Calculated properties

Calculations on C2H5* → CH3* + CH2* on Al/Ni-terminated NiAl(110) with harmonic transition-state theory on optB88-vdW//rev-vdW-DF2 (remark: the same calculation in rev-vdW-DF2 missed its lab check on barriers) yield a log10 k_fwd (s⁻¹) at 200 °C of -3.2, a log10 k_fwd (s⁻¹) at 300 °C of -0.5, a log10 k_fwd (s⁻¹) at 400 °C of 1.4 and a log10 of the reverse rate coefficient in s⁻¹ per surface site at 300 °C, for unit coverages of the reacting species of 6.7.
With harmonic transition-state theory on rev-vdW-DF2, we obtain for the reaction CH2NH* → CHNH* + H* on Mo/N-terminated β-Mo2N(001) (remark: this method missed its lab check on barriers) a log10 k_fwd (s⁻¹) at 200 °C of 9.7, a log10 k_fwd (s⁻¹) at 300 °C of 10.3, a log10 k_fwd (s⁻¹) at 400 °C of 10.8, a log10 of the reverse rate coefficient in s⁻¹ per surface site at 300 °C, for unit coverages of the reacting species of 8.5 and a log10 of the probability of reaction per surface impingement from the gas at 300 °C of 0.0.
With harmonic transition-state theory on r2SCAN+rVV10//rev-vdW-DF2, we obtain for the reaction hfac* + H2O* → Hhfac* + OH* on Cu(111) (Hhfac: hexafluoroacetylacetone (enol), hfac: hexafluoroacetylacetonate) (remark: the same calculation in rev-vdW-DF2 missed its lab check on barriers; a lower minimum lies just before the saddle) a log10 of the forward rate constant in site⁻¹ s⁻¹ at 200 °C and unit coverages of 8.4, a log10 of the forward rate constant in site⁻¹ s⁻¹ at 300 °C and unit coverages of 8.8 and a log10 of the forward rate constant in site⁻¹ s⁻¹ at 400 °C and unit coverages of 9.0.
Calculations on the surface reaction CH2CHC(O)CHCHCHC_ads → CH2CHC(O)CHCCHC_ads + H_ads on single-crystal Rh(111) with harmonic transition-state theory on optB88-vdW//rev-vdW-DF2 (remark: the same calculation in rev-vdW-DF2 missed its lab check on barriers) yield a log10 k_fwd (s⁻¹) at 200 °C of 7.2, a log10 k_fwd (s⁻¹) at 300 °C of 8.3, a log10 k_fwd (s⁻¹) at 400 °C of 9.0 and a log10 of the reverse rate coefficient in s⁻¹ per surface site at 300 °C, for unit coverages of the reacting species of 8.3.
With harmonic transition-state theory on rev-vdW-DF2, we obtain for the reaction Ru(EtCp)* + O* → Ru(cyclo[C(CH2CH2)CHCHCHCH])* + OH* on Ru(10-11) (remark: this method missed its lab check on barriers) a log10 of the forward rate constant in site⁻¹ s⁻¹ at 200 °C and unit coverages of -2.9, a log10 of the forward rate constant in site⁻¹ s⁻¹ at 300 °C and unit coverages of -0.3, a log10 of the forward rate constant in site⁻¹ s⁻¹ at 400 °C and unit coverages of 1.5 and a log10 of the reverse rate coefficient in s⁻¹ per surface site at 300 °C, for unit coverages of the reacting species of 3.1.
Calculations on the reaction Mo(Cp)* → Mo(cyclo[CCHCHCHCH])* + H* on Si-terminated tetragonal MoSi2(112) with harmonic transition-state theory on optB88-vdW//rev-vdW-DF2 (remark: the same calculation in rev-vdW-DF2 missed its lab check on barriers) yield a log10 k_fwd (s⁻¹) at 200 °C of -8.7, a log10 k_fwd (s⁻¹) at 300 °C of -5.0, a log10 k_fwd (s⁻¹) at 400 °C of -2.3 and a log10 of the reverse rate coefficient in s⁻¹ per surface site at 300 °C, for unit coverages of the reacting species of -4.1.
With harmonic transition-state theory on rev-vdW-DF2, we obtain for the surface reaction CH3C(CH3)N_ads → CH3C(CH2)N_ads + H_ads on NiSi(111), Ni/Si termination (remark: this method missed its lab check on barriers) a log10 k_fwd (s⁻¹) at 200 °C of 5.1, a log10 k_fwd (s⁻¹) at 300 °C of 6.6, a log10 k_fwd (s⁻¹) at 400 °C of 7.6 and a log10 of the reverse rate coefficient in s⁻¹ per surface site at 300 °C, for unit coverages of the reacting species of 1.9.
With harmonic transition-state theory on optB88-vdW//rev-vdW-DF2, we obtain for the reaction SiH3I* → SiH3* + I* on Si-terminated TaSi2(10-12) (remark: the same calculation in rev-vdW-DF2 missed its lab check on barriers; it probably has a faster way to split; the saddle is mainly another motion than the bond's breaking) a log10 k_fwd (s⁻¹) at 200 °C of 10.5, a log10 k_fwd (s⁻¹) at 300 °C of 10.7, a log10 k_fwd (s⁻¹) at 400 °C of 10.9 and a log10 of the probability of reaction per surface impingement from the gas at 300 °C of -1.3.
With harmonic transition-state theory on optB88-vdW//rev-vdW-DF2, we obtain for the reaction AlH(CH3)2* → AlH(CH3)* + CH3* on Al/Sc-terminated Al3Sc(111) precovered with 16.4 Al per nm² (1.16 nm² cell) (remark: the same calculation in rev-vdW-DF2 missed its lab check on clean surfaces' barriers; the surface itself rearranges; the layer rearranges into a lower form than its reference; an adsorbed state may be short-lived; counts from the reactant's rearranged layer) a log10 k_fwd (s⁻¹) at 200 °C of 6.3, a log10 k_fwd (s⁻¹) at 300 °C of 7.3 and a log10 k_fwd (s⁻¹) at 400 °C of 8.0.
With harmonic transition-state theory on RPBE//rev-vdW-DF2, we obtain for the reaction SiBr3CH3* → SiBr2CH3* + Br* on Mo(110) (remark: further bonds break past the saddle; the reactant is unbound in this method, so this means little) a log10 k_fwd (s⁻¹) at 200 °C of 12.4, a log10 k_fwd (s⁻¹) at 300 °C of 12.5 and a log10 k_fwd (s⁻¹) at 400 °C of 12.6.
With harmonic transition-state theory on rev-vdW-DF2, we obtain for the reaction C2H2* → 2 CH* on Si-terminated MnP-type RhSi(011) (axes b < a < c) (remark: this method missed its lab check on barriers) a log10 k_fwd (s⁻¹) at 200 °C of -12.1, a log10 k_fwd (s⁻¹) at 300 °C of -7.6, a log10 k_fwd (s⁻¹) at 400 °C of -4.5, a log10 of the reverse rate coefficient in s⁻¹ per surface site at 300 °C, for unit coverages of the reacting species of 5.3 and a log10 of the probability of reaction per surface impingement from the gas at 300 °C of -6.3.
With harmonic transition-state theory on RPBE//rev-vdW-DF2, we obtain for splitting of chemisorbed CH3C(CH2)NCCH3 into adsorbed CH3C(CH)NCCH3 and a hydrogen adatom on Si-terminated CoSi2(111) a log10 k_fwd (s⁻¹) at 200 °C of 4.7, a log10 k_fwd (s⁻¹) at 300 °C of 5.8, a log10 k_fwd (s⁻¹) at 400 °C of 6.6 and a log10 of the reverse rate coefficient in s⁻¹ per surface site at 300 °C, for unit coverages of the reacting species of 7.9.